According to r2SCAN on r2SCAN+rVV10 geometries, a free-standing (001) film of 2 cation layers cut from polar orthorhombic (Pca21) ZrO2 (polar axis c, with 1 × (OH⁻ added on the positive face and H⁺ added on the negative face) per 27 Å² cell) (remark: not checked against measurements; it may have no barrier to the lower form; only metastable) has an E_surf (mean of both faces, relative to the crystal and free H2O at 0 K) of 1.12 J m⁻² and an energy measured from the monoclinic (P21/c) bulk and a reservoir of free H2O at 0 K of 980.7 meV per cation.
At the LDA on r2SCAN+rVV10 geometries level, a slab model of the orthorhombic Pca21 HfO2 (110) surface (free-standing, 3 cation layers) (polar axis along c, clean surfaces) (remark: not checked against measurements; it may have no barrier to the lower form; only metastable) shows an E_surf (mean of both faces) of 2.13 J m⁻², an energy difference E − Em (m: bulk monoclinic P21/c phase) of 1662.7 meV per cation and a magnitude of the vacuum-level step across the film of 0.01 eV.
At the PBEsol on r2SCAN+rVV10 geometries level, a free-standing (010) film of 6 cation layers cut from antipolar orthorhombic (Pbca) Hf0.5Zr0.5O2 (indexed on a 10.0 × 5.2 × 5.1 Å cell, Hf and Zr in alternate planes, with 5 H2O taken up on each face per 51 Å² cell) (remark: the same calculation in r2SCAN+rVV10 missed its lab check) shows an E_surf (mean of both faces, relative to the crystal and free H2O at 0 K) of -0.31 J m⁻² and an average adsorption energy E_ads per H2O molecule, referenced to the clean slab (negative if favourable) of -1.270 eV.